Calculated properties

holmium nickel antimonide (Ho5Ni2Sb) [I4/mcm] was studied in DFT (r2SCAN), where its EFG V_zz (Ni) equals -3.17 ×10²¹ V/m², its EFG asymmetry (Ni) equals 0.87, its Ni quadrupolar coupling constant C_Q (absolute value) equals 12.4 MHz, its max. NQR freq. (Ni) equals 6.93 MHz, its EFG V_zz (Sb) equals 0.64 ×10²¹ V/m² and its EFG asymmetry (Sb) equals 0.00.
121Sb Mössbauer spectroscopy of zinc tin bismuth antimonide (ZnSnBiSb) [R3m] was studied in r2SCAN+rVV10, where its Sb IS vs. InSb equals -0.92 mm/s, its Sb quadrupole interaction eQV_zz equals 6.52 mm/s, its EFG V_zz (Sb) equals -14.9 ×10²¹ V/m² and its EFG asymmetry (Sb) equals 0.00.
Within DFT (r2SCAN), Ag4Au3Sn2 [C2/m] is found to have a density of states at the Fermi level of 0.30 per eV per atom.
NiFe5(PO4)6 [P1] was studied in hybrid DFT (HSE06), where its calculated band gap equals 1.47 eV.
Within r2SCAN shifted to the HSE06 gap, LaRhTeO6 [P-31c] is found to have a photon energy at which the direct absorption coefficient reaches 1 μm⁻¹ of 4.18 eV, a calculated absorption onset energy minus bandgap of 0.07 eV, a photon energy at which the direct absorption coefficient reaches 10 μm⁻¹ of 4.51 eV, a 589 nm absorption coefficient due to k-conserving transitions of 0.00 per μm and an ideal PCE at 0.5 μm absorber thickness (direct transitions only) of 0.0 %.
Within hybrid DFT (HSE06), C22H10O4 [P-1] is found to have a calculated band gap of 2.67 eV.
C7H7KO6S [P-1] was studied in r2SCAN+rVV10, where its shear elastic modulus equals 6.8 GPa, its E equals 18.2 GPa, its Poisson ratio (ν) equals 0.34, its ρ equals 1.88 g/cc, its K equals 16.6 GPa and its A^U equals 6.0.
La8As3Se5 [R-3m] was studied in r2SCAN+rVV10, where its wavelength at the reflectance minimum equals 720 nm and its reflectance at the dip equals 6 %.
Within DFT (r2SCAN), the Ba-Cu-In compound BaCu3In3 [Pmmn] is found to have a 400–700 nm absorption cross section per volume of a sphere in water in the small-particle limit of 17 μm²/μm³ and a 700–1350 nm absorption cross section per volume of a sphere in water in the small-particle limit of 3.9 μm²/μm³.
Within r2SCAN+rVV10, the Ba-Bi compound BaBi3 [Cmcm] is found to have a ρλ product along the least favorable axis of 43.9 ×10⁻¹⁶ Ω m².
C12H12Br2CdN2 [C2/c] was studied in r2SCAN+rVV10, where its nitrogen 2p occupation number per atom equals 3.6, its nitrogen 2p band centre (filled states only, valence band top at zero) equals -4.08 eV, its hydrogen 1s occupation number per atom equals 0.7, its hydrogen 1s band centre (filled states only, valence band top at zero) equals -5.15 eV, its cadmium 4d occupation number per atom equals 10 and its cadmium 4d band centre (filled states only, valence band top at zero) equals -6.42 eV.
ordered Hf0.25Zr0.75Zn [P4/mmm] was studied in DFT (r2SCAN), where its incompressibility equals 118 GPa.
zirconium manganese phosphide (ZrMn3P2) [C2/m] was studied in DFT (r2SCAN), where its magnetisation μ_0M equals 0.45 T and its spin polarisation P(E_F) equals 27 %.
YMg4Pt2 [P42/mnm] was studied in DFT (r2SCAN), where its unscreened Drude plasma frequency ħω_p equals 4.55 eV, its minimum Drude plasma frequency over polarization directions equals 4.16 eV, its position of the lowest plasmon resonance equals 11.64 eV, its quasi-static Q_LSPR (−ε_1/ε_2) at 633 nm equals 0.41, its solar absorptivity of the opaque material equals 34 % and its T_lum (film thickness 10 nm) equals 25 %.
Within hybrid DFT (HSE06), silver mercury gold chloride (Ag2HgAuCl6) [P1] is found to have a calculated min. direct gap of 1.59 eV and a calculated energy gap including spin-orbit interaction of 1.49 eV.
cesium copper fluoride (CsCuF5) [Immm] was studied in DFT (r2SCAN), where its cesium 5p occupation number per atom equals 6.0, its cesium 5p band centre (filled states only, valence band top at zero) equals -4.06 eV, its copper 3d occupation number per atom equals 8.6, its copper 3d band centre (filled states only, valence band top at zero) equals -3.99 eV, its fluorine 2p occupation number per atom equals 5.5 and its fluorine 2p band centre (filled states only, valence band top at zero) equals -1.78 eV.